Task: estimate the ωB97M-V//ωB97X-D3(BJ) result for the gas-phase ion-pair formation e⁻ + AlMe2(SiH3) → AlMe2⁺ + SiH3⁻ + e⁻ (remark: not checked against measurements).
Answer: minimum energy thermochemically required for the reaction at 0 K 7.63 eV

Task: estimate the PBE0-D3(BJ)//ωB97X-D3(BJ) result for the gas-phase dissociative electron attachment e⁻ + allyl → CH2CHCH + H⁻ (parent molecule: allyl radical) (remark: not checked against measurements).
Answer: minimum energy thermochemically required for the reaction at 0 K 3.95 eV

Q: What does r²SCAN-D4//ωB97X-D3(BJ) give for the gas-phase ion-pair formation e⁻ + Hf(NMe2) → Hf⁺ + NMe2⁻ + e⁻ (remark: not checked against measurements; an atom's spin-orbit lowering may be too small)?
A: The minimum energy thermochemically required for the reaction at 0 K is 9.99 eV.

Task: estimate the PBE0-D3(BJ)//ωB97X-D3(BJ) result for I⁻ production by DEA to gas-phase ScI2 with ScI as the neutral fragment (remark: not checked against measurements; a ground state's spin is unsure).
Answer: minimum energy thermochemically required for the reaction at 0 K 0.65 eV

Q: What does ωB97M-V//ωB97X-D3(BJ) give for the I-loss channel forming WO⁻ in DEA to gaseous WOI (remark: not checked against measurements; includes a large, rough spin-orbit shift)?
A: The minimum energy thermochemically required for the reaction at 0 K is 1.95 eV.

Q: What does B2GP-PLYP-D3(BJ)//ωB97X-D3(BJ) give for the gas-phase dissociative ionization e⁻ + SiCl2(NHMe2) → SiCl(NHMe2)⁺ + Cl + 2 e⁻ (remark: not checked against measurements)?
A: The minimum energy thermochemically required for the reaction at 0 K is 10.27 eV.

Q: What does r²SCAN-D4//ωB97X-D3(BJ) give for NbCl4(CO)⁺ formation from gas-phase NbCl5(CO) (e⁻ + NbCl5(CO) → NbCl4(CO)⁺ + Cl + 2e⁻) (remark: not checked against measurements)?
A: The minimum energy thermochemically required for the reaction at 0 K is 10.67 eV.

Q: What does ωB97M-V//ωB97X-D3(BJ) give for the gas-phase dissociative electron attachment e⁻ + InMe2(NC4H8) → InMe(NC4H8)⁻ + CH3 (ligand: pyrrolidino) (remark: not checked against measurements)?
A: The minimum energy thermochemically required for the reaction at 0 K is 1.13 eV.